First-principles data

r2SCAN+rVV10 predicts that ZrGeTe3Se (Cmc21) has a mean net atomic charge of Zr from Bader analysis of 1.75 e, a mean net atomic charge of Ge from Bader analysis of 0.22 e, a mean net atomic charge of Te from Bader analysis of -0.44 e and a mean net atomic charge of Se from Bader analysis of -0.65 e.

r²SCAN predicts that Pd4Au3Al2 intermetallic (C2/m) has a mean net atomic charge of Pd from Bader analysis of -0.58 e, a mean net atomic charge of Au from Bader analysis of -0.44 e and a mean net atomic charge of Al from Bader analysis of 1.82 e.

r²SCAN predicts that LaNi2Cu3 intermetallic (P6/mmm) has a mean net atomic charge of La from Bader analysis of 1.42 e, a mean net atomic charge of Ni from Bader analysis of -0.34 e and a mean net atomic charge of Cu from Bader analysis of -0.25 e.

r2SCAN+rVV10 predicts that CsTl2SF (P21/m) has a mean net atomic charge of Cs from Bader analysis of 0.84 e, a mean net atomic charge of Tl from Bader analysis of 0.50 e, a mean net atomic charge of S from Bader analysis of -1.02 e and a mean net atomic charge of F from Bader analysis of -0.83 e.

r²SCAN predicts that LaMgCu4 intermetallic (F-43m) has a mean net atomic charge of La from Bader analysis of 1.22 e, a mean net atomic charge of Mg from Bader analysis of 1.47 e and a mean net atomic charge of Cu from Bader analysis of -0.67 e.

r²SCAN gives Ta5Ge3 (I4/mcm) a mean net atomic charge of Ta from Bader analysis of 0.72 e and a mean net atomic charge of Ge from Bader analysis of -1.19 e.

r²SCAN gives the lanthanum palladium silicide La3Pd2Si3 (Cmcm) a mean net atomic charge of La from Bader analysis of 1.54 e, a mean net atomic charge of Pd from Bader analysis of -1.04 e and a mean net atomic charge of Si from Bader analysis of -0.84 e.

r2SCAN+U predicts that CoTi(SO4)3 (Cc) has a mean net atomic charge of Co from Bader analysis of 1.57 e, a mean net atomic charge of Ti from Bader analysis of 2.50 e, a mean net atomic charge of S from Bader analysis of 4.14 e and a mean net atomic charge of O from Bader analysis of -1.37 e.